Formula	Space group	System	Theory	Remark	Highest spin moment of any atom [Bohr magnetons]	experimental value
CrSCl	Pmmn	-	r2SCAN+rVV10	-	2.885	-
Ti3Pt2Zn	Pmma	-	r2SCAN	doubtful	0.597	-
anatase (TiO2)	-	rhodium at the titanium position (Rh_Ti), site fraction 1/10	r2SCAN+rVV10	doubtful: the run may have ended in a false, metastable or unconverged electronic or spin state	0.551	-
Y2MnAuC	P4/mmm	oxygen at the carbon position (O_C), site fraction 1/6	HSE06	doubtful: the result may have an error that comes from the set-up or the analysis	3.512	-
PbCl2-type EuCl2	-	(010) surface plane, 8.8 Å thick film	PBEsol	-	6.872	-
HfVSnS6	Cm	-	LDA	-	0.897	-
SrCa5Se6	C2/m	arsenic at the selenium position (As_Se) (site 1 of 2), site fraction 1/18	r2SCAN+rVV10	doubtful: differences from other cells or methods may come from unequal k-meshes, smearings or other settings	0.546	-
Mn2CoO6	C2/m	sheet, 1 layer	r2SCAN	not the ground state	2.688	-
thortveitite-type Mn2P2O7	C2/m	-	r2SCAN+rVV10	not the ground state	4.396	-
CsTiTeSe	Cc	-	SCAN+rVV10	-	0.907	-
güggenite (MgCu2O3)	-	chromium at the copper position (Cr_Cu), site fraction 1/16	r2SCAN+rVV10	-	2.500	-
In2CrTeO8	Cmmm	-	r2SCAN+rVV10	-	1.818	-
Ba3NiO4	R-3c	-	PBEsol	-	1.231	-
FeF2	-	(001) film, t ≈ 10 Å, outermost F atoms replaced with Br	HSE12s	-	3.663	-
TaIrCo4	F-43m	neutral tantalum vacancy (V_Ta), 24 atoms per supercell	HISS	-	2.094	-
CuSiO3	Pmma	-	TASK	not the ground state	0.688	-
CuNi3V4O14	P1	-	HSE06	-	1.719	-
Ca2Cu2CoO2S2	I4/mmm	-	r2SCAN	doubtful	1.620	-
H2MnAsO5	C2/c	-	r2SCAN	not the ground state	3.450	-
MgNiP2O7	C2	-	WC	-	1.620	-
Sr4FeSbO8	Cmmm	-	PBEsol	not the ground state	3.843	-
PdNiF6	R-3	(11-20) surface plane, 7.4 Å thick film	r2SCAN	-	1.702	-
Y2MnSe3S	R-3m	-	r2SCAN	-	4.383	-
MnZn2N3	Cmc21	(100) surface plane, 9.4 Å thick film	r2SCAN	not the ground state	1.725	-
KRhF6	R-3	(11-20) surface plane, 7.5 Å thick film	HSE06	-	1.170	-
Ba2NiF6	P-3m1	(10-10) surface, 9.9 Å film	r2SCAN+rVV10	-	1.740	-
KUF6	R-3	(11-20) surface plane, 7.7 Å thick film	HISS	-	0.846	-
full-Heusler Ba2AuSb	-	neutral gold antisite on the antimony site (Au_Sb), 32 atoms per supercell	HSE06	-	0.017	-
NiV2O6	C2/c	-	r2SCAN	-	1.655	-
FeCo6Pd	P3m1	(11-20) surface plane, 5.0 Å thick film	HSE12	-	3.269	-
Ni2GeO4	Fd-3m	-	PBEsol+U	-	1.686	ordered moment = 2.2 μB (cubic, for Ni, 4.2 K)
CsTiTe2	C2/c	-	LDA	-	1.208	-